First-principles data

At the r2SCAN+SOC level, a neutral Ru-site vacancy (8-fold site) in Ru2 Ta1 Ti1 (#65) (24 atoms per supercell, pure elements as reference) shows an E_f of 1.81 eV.
At the r2SCAN level, Pd4Te (P-421c) shows a ρ of 10.71 g/cm^3, a mean nearest-neighbour distance of 2.596 Å, a unit-cell edge length a of 5.453 Å, a cell parameter along the c axis of 5.773 Å and a Te–neighbour distance averaged over the 8 closest atoms of 2.600 Å. Experiment gives Pd4Te (primitive cubic) a density of 11.4 g/cm³ (pycnometry).
According to rMS-RPBEl, the (100) surface of Ge1 Si1 (#58) (H-terminated 11.1 Å slab) (remark: doubtful: it includes the strain energy of another functional's geometry) has a γ (relative to bulk and molecular H2) of 0.583 J/m².
At the HSE06 level, the (100) surface of AlZrTaO6 (P42nm) (7.0 Å film) shows a calculated band gap of 4.72 eV.
According to PBEsol+D3, Mg1 S8 Zn7 (#156) has a calculated max. energy gap near EF of 2.629 eV and a calculated E_gap (HOMO-LUMO) of 2.629 eV.
According to MACE-MPA-0 (machine-learned potential), Ca2ZnO3 (Immm) has a G_VRH of 41.29 GPa, a VRH-averaged elastic modulus E of 110.8 GPa, a Hill-averaged Poisson ratio of 0.342, a longitudinal sound speed in the polycrystalline material of 6.404 km/s, a transverse acoustic velocity vT in polycrystalline form of 3.136 km/s and a θD^el of 448.8 K.
At the PBEsol+D3 level, a Bi-for-Te substitution (next to 1 Au and 2 Sb) in Au1 Ba1 Sb1 Te3 (#11) (1 out of 12) (remark: doubtful: it includes the strain energy of another functional's geometry) shows a substitutional energy of 1.32 eV.
At the r2SCAN level, the (100) surface of Mg1 Nb2 S4 (#58) (8.6 Å thin film) shows a work function of 4.41 eV.
According to HSE06, the (010) surface of Ag3 Al2 Ga1 (#59) (8.7 Å thin film) has a work function of 4.22 eV.
At the PBEsol level, the (110) surface of Sb1 Sc1 Ti2 (#63) (7.8 Å thin film) shows an average DOS within approximately ±0.2 eV of the Fermi level of 1.291 states/eV per atom.
According to rev-vdW-DF2, a 2D form of platinum diselenide (#166) (N = 3 layers) has an energy of cleavage of 0.31 J/m².
According to PBEsol, the (010) surface of Fe3Ni (Immm) (9.8 Å film) has an average DOS within approximately ±0.2 eV of the Fermi level of 0.981 states/eV per atom, a spin polarization near the Fermi level of -62.90 % and a highest spin magnetic moment among all atomic sites of 2.763 Bohr magnetons.